Q: What does PBEsol ΔSCF on r²SCAN+rVV10 geometries give for a surface Ru atom (bonded to H and 9 Ru; level with the adsorbate-free surface's top heavy atom; one of 3 alike) beside the adsorbed product of the step N2H4 → NHNH2* + H* (N2H4 dissociates at a bond to H) on adsorbate-free Ru (0001) facet (coverage 0.99 per nm²) (remark: the product may have lower forms)?
A: The core-level Ru 3d5/2 binding energy (from the Fermi level, calibrated to one measured line) is 279.70 eV and the core-level Ru 3d5/2 binding-energy shift (relative to the substrate's own line) is -0.29 eV.

Task: estimate the r²SCAN ΔSCF on r²SCAN+rVV10 geometries result for a surface Ru atom (bonded to H, 6 Al and 4 Ru, and to S of the adsorbate; 0.2 Å above the adsorbate-free surface's top heavy atom) beside reacted EtSH (split into C2H5S (on Ru) and H (on Ru)) on clean (110)-oriented RuAl surface (coverage 1.00 per nm²) (remark: its lab check passed, but had no case like this; its calibration, in a metal, may not carry over; other products may be lower).
Answer: core-level Ru 3d5/2 binding energy (from the Fermi level, calibrated to one measured line) 279.12 eV